Crystal, System, Theory, Remark, Harmonic vibrational frequency [cm^-1], Harmonic vibrational frequency with ¹⁸O substituted for ¹⁶O at the defect O atom [cm^-1], Localised-mode wavenumber in the harmonic approximation for ¹⁵N rather than ¹⁴N on the defect's N site [cm^-1]
diamond-cubic Ge, "N–O defect pair (N_Ge–Oᵢ), at the measured lattice, charge 0, C1 symmetry, local vibrational mode: the 4th highest of 4", DFT-r2SCAN, the cell may be too small, 433, 420, 432